First-principles data

orthorhombic Pca2₁ Hf0.5Zr0.5O2, Hf16Zr16O64 SQS (one configuration), (101) film strained biaxially by -1%, collective polarization reversal, o-t-o path by r2SCAN+rVV10 (remark: not checked against measurements) → ferroelectric switching barrier 66.9 meV per formula unit, c-axis spontaneous polarization, half the polarization change on switching 56.2 μC/cm², spontaneous polarization Ps perpendicular to the film plane 40.8 μC/cm²
AlH(CH2CHCH2)* → Al(CH2CHCH2)* + H* on the Al-terminated NiAl(100) surface by RPBE//rev-vdW-DF2 (remark: this method puts whole depositions too far uphill) → ΔEr (each adsorbed species calculated separately) -0.12 eV
Ge monovacancy near the interface between Al2O3 and Ge(001), 0.6 Å into the Ge from interface 1, the upper (001) face of Ge against Al2O3, at a site bonded to 2 Ge + 2 O by HSE (remark: one site in one model; includes a wider rearrangement of the stack; the carrier is trapped on other atoms nearby; its rebonding leaves an atom further out short of a bond; not converged with the cell's size; this method missed its lab check) → disproportionation energy U_eff for 2 D^q → D^(q+1) + D^(q−1), q = -1 0.35 eV
C-site vacancy in the interface region of SiO2 on a 4H-SiC(1-100) substrate, 3.7 Å into the 4H-SiC from interface 1, at a site bonded to 4 Si, Fermi level at the VBM of 4H-SiC, against graphite by HISS (remark: one site in one model; not checked against measurements) → formation energy for a defect charge of +2 1.56 eV, formation energy for a defect charge of +1 3.24 eV, formation energy for a defect charge of 0 5.27 eV, formation energy for a defect charge of -1 8.43 eV, formation energy for a defect charge of -2 11.63 eV
a shorted capacitor of wurtzite Al0.67Sc0.33N (0001) between Mo(110) electrodes, 8 cation planes thick, ordered alloy with zigzag chains of the rarer cation, bcc Mo strained to fit the film, single domain, with In in place of all the outermost cations at its top interface, at the bottom electrode by r2SCAN+rVV10 (remark: this method missed its lab check; an interface reacted; includes any change in the interface's bonding) → electron barrier with polarization pointing away from the electrode minus that with it pointing toward the electrode -0.49 eV, effective screening length λ -0.020 Å
the reaction NO* → N* + O* on Ir(100) by harmonic transition-state theory on rev-vdW-DF2 (remark: this method missed its lab check on barriers) → log10 of the forward rate constant in s⁻¹ at 200 °C 9.9, log10 of the forward rate constant in s⁻¹ at 300 °C 10.3, log10 of the forward rate constant in s⁻¹ at 400 °C 10.6, log10 of the backward rate constant in site⁻¹ s⁻¹ at 300 °C and unit coverages 4.1
Cl2/In0.5Ga0.5As(110) adsorption system with a bare substrate, associative (non-dissociative) adsorption at 0.69 nm⁻² by r2SCAN+rVV10 (remark: this method missed its lab check; the alloy is an ordered stand-in; at best metastable, as a reacted form is lower in r2SCAN+rVV10) → binding energy to the surface (negative if bound) -0.71 eV
the reaction H2* → 2 H* on Ru(10-15) precovered with 2.4 Me-amd per nm², 1.69 nm² cell, Me-amd: N,N'-dimethylacetamidinate by r2SCAN+rVV10//rev-vdW-DF2 (remark: not checked against measurements; an adsorbed state may be short-lived; it may split as it lands) → ΔEr (each adsorbed species calculated separately) -0.77 eV